pristine Cu(111), full inhibitor layer of benzotriazole (bound by benzotriazole → C6H4N3* + ½ H2), 1.48 nm² cell, 4.7 molecules per nm² / optB88-vdW//r2SCAN+rVV10 (remark: r2SCAN+rVV10 missed its lab check on layers' densities and losses) / average ΔE of reaction per molecule: -1.11 eV / reaction energy for re-adsorption of the most weakly bound molecule: -0.89 eV
methylated a-SiO₂ representing SiOCH, with surface densities of 2.8 nm⁻² for Si-CH₃ and 1.4 nm⁻² for OH, full inhibitor layer of aniline (bound by aniline → C6H6N* + H*, opening a bond of the surface), 1.45 nm² cell, 4.1 molecules per nm² / r2SCAN+rVV10 (remark: this method missed its lab check on layers' densities and losses; one patch of a glass that a learned potential made; sensitive to the site; the slab may have a lower form; this layer may not form) / average ΔE of reaction per molecule: -0.45 eV
pristine Mo(110), full inhibitor layer of 1,2,4-triazole (bound by triazole → C2H3N3*), 1.54 nm² cell, 2.6 molecules per nm² / r2SCAN+rVV10 (remark: this method missed its lab check on layers' densities and losses) / average ΔE of reaction per molecule: -5.01 eV / reaction energy for re-adsorption of the most weakly bound molecule: -4.76 eV
amorphous HfO₂ surface bearing 6.7 OH groups per nm², full inhibitor layer of bis(dimethylamino)dimethylsilane (bound by SiMe2(NMe2)2 + H* → SiC4H12N* + C2H7N), 1.19 nm² cell, 1.7 molecules per nm² / optB88-vdW//r2SCAN+rVV10 (remark: r2SCAN+rVV10 missed its lab check on layers' densities and losses; one patch of a glass that a learned potential made; sensitive to the site; the full layer is bonded otherwise than a lone molecule) / average ΔE of reaction per molecule: -1.39 eV / reaction energy for re-adsorption of the most weakly bound molecule: -1.38 eV
clean TiN (100) facet, full inhibitor layer of trimethylamine (bound by NMe3 → C3H8N* + ½ H2), 1.78 nm² cell, 2.8 molecules per nm² / RPBE//r2SCAN+rVV10 (remark: r2SCAN+rVV10 missed its lab check on layers' densities and losses; its electronic state is in doubt; this layer may not form) / average ΔE of reaction per molecule: 0.90 eV / reaction energy for re-adsorption of the most weakly bound molecule: 1.15 eV
pristine Ru(0001), full inhibitor layer of butanoic acid (bound by nPrCOOH → C4H7O2* + ½ H2), 1.57 nm² cell, 6.3 molecules per nm² / RPBE//r2SCAN+rVV10 (remark: r2SCAN+rVV10 missed its lab check on layers' densities and losses) / average ΔE of reaction per molecule: 0.20 eV / reaction energy for re-adsorption of the most weakly bound molecule: 1.45 eV
a-Si₃N₄ slab terminated by NH₂ (4.3 nm⁻²) and NH (4.3 nm⁻²), full inhibitor layer of HCOOH (bound by HCOOH + NH2* → CHO2* + NH3), 1.16 nm² cell, 4.3 molecules per nm² / rev-vdW-DF2//r2SCAN+rVV10 (remark: r2SCAN+rVV10 missed its lab check on layers' densities and losses; one patch of a glass that a learned potential made; the slab has a lower form) / average ΔE of reaction per molecule: -0.42 eV / reaction energy for re-adsorption of the most weakly bound molecule: -0.32 eV